Simulation summary

According to PW91, PdPtHgTe₃ (C2/m) has a formation energy of -0.3 eV/atom.

At the MACE-MPA-0 (machine-learned potential) level, HfZr2N3 (P21/m) shows a formation energy of -1.8 eV/atom.

At the PBEsol level, MgZnO₂ (Pm) shows a formation energy of -2.1 eV/atom.

At the r2SCAN level, CuGaW₂O₈ (C2/c) shows a formation energy of -2.0 eV/atom.

At the r2SCAN level, yttria (Pbcn) shows a formation energy of -3.8 eV/atom. Measurements on Y2O3 (cubic, Ia-3) find a formation enthalpy of -455.4 kcal/mol (298 K).

According to optB88-vdW, Ta3S5Te (Cm) (remark: doubtful: it includes the strain energy of another functional's geometry) has a formation energy of -1.1 eV/atom.

According to LDA, Al₃GaTe₄ (I-42m) (remark: doubtful: it includes the strain energy of another functional's geometry) has a formation energy of -0.1 eV/atom.

At the LDA level, α-tin monoxide (remark: doubtful: it includes the strain energy of another functional's geometry) shows a formation energy of -1.4 eV/atom. In experiments on it, the formation enthalpy is -68.4 kcal/mol (single crystal, 298 K).

According to LDA, a two-dimensional structure of As₄Se₃S₃ (remark: doubtful: it relaxed to a cell whose proportions differ from the given one's by over 8%) has a formation energy of 0.0 eV/atom.

According to SevenNet-0 (machine-learned potential), TaNbO₄ (Pmmm) has a formation energy of -2.5 eV/atom.

According to LDA, a sheet of Ge2Sb2S5 (P-3m1) (1 layer) has a formation energy of -0.3 eV/atom.

According to rev-vdW-DF2, W₃Zr₂Si₄ (C2/m) has a formation energy of 0.0 eV/atom.